Computed values

## Si, Na interstitial next to a substitutional Au atom (Naᵢ–Au_Si), charge +1, spin 1/2, about Cs symmetry, nucleus: Si with 4 Si at 2.35 to 2.47 Å and 1 Na at 2.77 Å, 4.46 Å from the atom with the most spin, mean of 2 alike
PBEsol on HSE06 geometries results
remark: the ground state is unsure; the isotropic part lacks core polarization
isotropic ²⁹Si hyperfine coupling a: -7.38 MHz
axial ²⁹Si hyperfine coupling b (A∥ = a + 2b): -2.33 MHz

## the transition state in the aqueous cleavage of the W-O bond of WO2(OH)-OWO2OH (a cluster model of WO3) by water, no further explicit waters, etchant at 1 mol/L, hydrolysis; at this point: W-O breaks
ωB97M-V/SMD//B3LYP-D4 results
W-O Wiberg bond order (bond to the leaving group): 0.08
intrinsic atomic orbital charge on the central W: 2.13 e
intrinsic atomic orbital charge on the leaving O: -0.74 e

## the second transition state in the aqueous cleavage of the Si-Si bond of Si(SiH3)F2-SiH3 (a cluster model of silicon) by water, 4 further explicit waters, in pure water, associative path; at this point: Si-Si breaks and H transfer
ωB97M-V/SMD//B3LYP-D4 results
Si-Si Wiberg bond order (bond to the leaving group): 0.14
intrinsic atomic orbital charge on the central Si: 1.57 e
intrinsic atomic orbital charge on the leaving Si: -0.25 e

## *IrH(PF₃)₄ → *Ir(PF₃)₄ + *H on CO*-precovered Ir(111), 5.6 CO* nm⁻², slab cell with a surface area of 1.61 nm²
r2SCAN+rVV10//rev-vdW-DF2 results
remark: the same calculation in rev-vdW-DF2 missed its lab check on clean surfaces' barriers; an adsorbed state may be short-lived; the barrier may be too high, as the path starts above the reactants' lowest state
activation barrier from the adsorbed reactant: 0.80 eV

## ZnMgO₂ in No. 26, Pb-on-Zn substitution (Pb_Zn), ordered phase of the alloy
DD-RSH-CAM results
distance from the Pb atom to its nearest neighbour, O (charge +2): 2.02 Å
displacement of the Pb atom from the lattice site (charge +2): 0.07 Å
distance from the Pb atom to its nearest neighbour, O (charge +1): 2.15 Å
displacement of the Pb atom from the lattice site (charge +1): 0.02 Å
distance from the Pb atom to its nearest neighbour, O (charge 0): 2.28 Å
displacement of the Pb atom from the lattice site (charge 0): 0.05 Å

## alpha-Al2O3 in R-3c, C on Al's site next to Ge on Al's site, charge -1, spin 1/2, about C3 symmetry, nucleus: Ge with 3 O at 1.89 Å and 1 C at 1.91 Å, part of the defect and with the most spin
DD-PBE0 on HSE06 geometries results
remark: this charge is never the stable one
quadrupole coupling eQVzz/h of ⁷³Ge: 132 MHz
net spin on the atom (in its Voronoi cell): 0.467 electrons

## β-Si₃N₄ in No. 176, Ti-on-Si substitution next to a Mg-on-Si substitution (Ti_Si–Mg_Si), overall spin moment 0 μB when the defect charge is -2, 1 μB when it is -3
r2SCAN meta-GGA results
remark: the pair isn't bound at some charges; such values missed their lab check
relaxation energy (charge -2, from the geometry of charge -3): 0.76 eV
Huang Rhys factor (charge -2, from the geometry of charge -3): 12
effective phonon energy (charge -2, along the -2/-3 configuration coordinate): 54 meV
relaxation energy (charge -3, from the geometry of charge -2): 0.69 eV
Huang Rhys factor (charge -3, from the geometry of charge -2): 11
effective phonon energy (charge -3, along the -2/-3 configuration coordinate): 51 meV

## polar orthorhombic (Pca21) Hf0.5Zr0.5O2 with Sr on 3.12% of the cation sites and compensating vacancies on 1.56% of the O sites, (001) film at +1% biaxial strain, one quasi-random Zr16Hf15SrO63 cell, lowest unconstrained path found for polarization reversal in 32 formula units
r2SCAN+rVV10 results
remark: not checked against measurements
switching barrier: 30.2 meV per formula unit

## rhombohedral Bi2Se3 in R-3m, Pd on Bi's site
DD-RSH-CAM results
remark: a charge may not be stable; this method missed its lab check on levels
zero phonon line (electron capture at charge 0): 0.48 eV
relaxation energy (electron capture at charge 0): 0.46 eV
mean phonon energy (electron capture at charge 0): 12 meV
lower bound on the Huang Rhys factor (electron capture at charge 0): 38.3
classical barrier to nonradiative capture (electron capture at charge 0): 0.00 eV

## gas-phase dissociative ionization e⁻ + VCl3(OtBu) → VCl2(OtBu) + Cl⁺ + 2 e⁻
ωB97M-V//ωB97X-D3(BJ) results
remark: not checked against measurements
thermochemical threshold energy at 0 K: 15.96 eV

## near-interface V_O–H complex for a-Al₂O₃ on ZnO(112̄0), d_int = 0.5 Å (in a-Al₂O₃, from interface #1)
TASK results
remark: one site in one model; the passivant doesn't stay bonded at the defect; its depth differs with its charge; the same calculation in HSE06 missed its lab check
transition level above valence band of ZnO (+3/+1): 1.66 eV

## Mo₅Si₃ in No. 140, W₅Si₃-type, (110)[11̄1] shear, other stress components relaxed
r2SCAN meta-GGA results
strain energy (at 1.4% shear strain): 1.2 meV/atom
strain energy (at 3.5% shear strain): 7.3 meV/atom
strain energy (at 7% shear strain): 28.7 meV/atom
strain energy (at 10.5% shear strain): 62.5 meV/atom
strain energy (at 14% shear strain): 106.3 meV/atom
strain energy (at 17.5% shear strain): 157.0 meV/atom

## amorphous MgSiO3, reaction Mg-O + H2 → Mg-H + H-O of one molecule with one Mg-O bond, at one 1.91 Å bond picked for a low transition state, with the attacked Mg bonded to 5 O, and the leaving O to 1 Si and 2 Mg at angles of 88° and 170° to the bond, with the molecule beside it, before it reacts
r2SCAN+rVV10 results
remark: a learned potential made the glass; other bonds change too
Bader charge of the attacked Mg: 1.73 e
Bader charge of the leaving O: -1.64 e
Bader charge of the molecule's attacking H: -0.05 e
Bader charge of the transferred H: 0.04 e

## hydroxylated m-ZrO₂(1̄11) with 4.5 bridging OH per nm², reaction O-H* + (O)2Zr(NEtMe)2* → (O)3Zr(NEtMe)* + HNEtMe (later ligand exchange; following O-H* + Zr(NEtMe)4 → O-Zr(NEtMe)3* + HNEtMe and then O-H* + O-Zr(NEtMe)3* → (O)2Zr(NEtMe)2* + HNEtMe; the grafted Zr is bonded to four O of the surface), A_cell = 1.33 nm²
r2SCAN+rVV10 results
remark: may be largely strain
highest occupied level of the slab (after the step, with any gaseous product gone, relative to vacuum): -5.13 eV
lowest unoccupied level of the slab (after the step, with any gaseous product gone, relative to vacuum): -1.95 eV
change in the cell's outward dipole (after the step, with any gaseous product gone, from the surface before the step): 0.05 e Å

## h-BN-like ZnS with 16.7% Mg substitution on the cation sublattice, layers constrained to be planar, zero pressure, one Zn₄₀Mg₈S₄₈ SQS
GGA-PBEsol results
remark: not checked against measurements
energy relative to the wurtzite phase: 286.6 meV per formula unit

## amorphous In-Ga oxide (In:Ga = 1:2), O atom (bonded to 2 In and 1 Ga; 3.46 Å from the defect) at interstitial H (charge -1; as a hydroxyl; nearest metals Ga at 2.4 Å, Ga at 2.6 Å, In at 2.6 Å, Ga at 2.7 Å and In at 3.0 Å)
r2SCAN meta-GGA results
remark: not checked against measurements; a learned potential made the glass; metals trap two of the electrons, and in HSE06 such forms are almost never as stable as charge +1; without the cell's charged background, about 0.2 eV higher per unit of positive charge; with the core hole its sign may differ
initial-state O 1s binding-energy shift (relative to its element's mean in the defect-free film): 0.15 eV
initial-state O 1s binding-energy shift (relative to the same atom without the defect): -0.12 eV

## acetic acid adsorbed on bare tetragonal SrTiO3(001), TiO2-ended, coverage 0.83 per nm², reacted: split into C2H3O2 (on Ti) and H (on O), 1 O-H bond opened
ωB97M-V//r2SCAN+rVV10 results
remark: the real surface's reconstruction is left out; other products may be lower
reactive adsorption energy from the gas (negative if exothermic): -2.39 eV

## amorphous In-Ga-Zn oxide (In:Ga:Zn = 1:4:1), O atom (bonded to 3 Ga at 1.87 to 1.90 Å), defect-free, quenched sample 8
r2SCAN with semicore states results
remark: such values missed their lab check; a learned potential made the glass
quadrupole coupling C_Q of ¹⁷O: 6.59 MHz

## bare GaAs(110), reacted XeF2 (split into Xe (with no bond to the surface), F (on Ga) and F (on As)), coverage 0.74 per nm²
r2SCAN on r2SCAN+rVV10 geometries results
remark: other products may be lower
shift of the vacuum level by the adsorbate (relative to the adsorbate-free surface): 0.20 eV

## amorphous In-Zn oxide (In:Zn = 1:3), In atom (bonded to 5 O; 3.33 Å from the defect) (the higher in coupling of 2 such) at an O vacancy holding two H (charge 0; as two H on metals; the missing O was bonded to 1 In and 3 Zn; nearest metals In at 2.0 Å, Zn at 2.1 Å, Zn at 2.1 Å, Zn at 2.3 Å and In at 3.3 Å)
r2SCAN meta-GGA results
remark: such values missed their lab check, which had only other elements; a learned potential made the glass
quadrupole coupling C_Q of ¹¹⁵In: 312 MHz
field-gradient asymmetry η: 0.65

## intermediate in the aqueous oxidation of the Si-Si bond of Si(OH)-Si at a corner of a ten-atom cage cut from silicon and capped with H, as on a (111) face (a cluster model of silicon) by H2O2 with HF, 3 further explicit waters, etchant at 1 mol/L, its parts already together, multistep oxidation; at this point: adduct
B3LYP-D4/C-PCM results
Si-Si distance (bond to the leaving group): 2.354 Å

## CH₃C adsorbed on Rh(100), slab cell with a surface area of 1.16 nm²
r2SCAN+rVV10//rev-vdW-DF2 results
mean formation energy per adsorbate (10.3 per nm², against CH4(g) and H2(g)): 1.57 eV

## amorphous In-Ga-Zn oxide (In:Ga:Zn = 2:1:3), In atom (bonded to 6 O; 3.59 Å from the defect) at an O vacancy holding one H (charge +1; as H on metal; the missing O was bonded to 2 In and 2 Zn; nearest metals Zn at 1.8 Å, In at 2.0 Å, In at 2.5 Å, Zn at 2.7 Å and In at 3.5 Å)
LAK on r2SCAN geometries results
remark: such values missed their lab check, which had only other elements; a learned potential made the glass
quadrupole coupling C_Q of ¹¹⁵In: -160 MHz

## shorted metal-ferroelectric-metal structure of Pca2_1 Hf₀.₅Zr₀.₅O₂(001) with W(110) as top and bottom electrodes, 8 cation planes thick, ordered alloy, bcc W strained to fit the film, abrupt single-domain model, polarization counted from cubic fluorite, with Mo in place of all the outermost cations and 1 O added for each outermost cation at its top interface, polarized away from the top interface, at the interface that the polarization points toward
r2SCAN+rVV10 results
remark: not checked against measurements
areal density of contacts from the film's Hf to the electrode's W: 15.1 per nm²
shortest length of contacts from the film's Hf to the electrode's W: 2.86 Å
mean length of contacts from the film's Hf to the electrode's W: 3.32 Å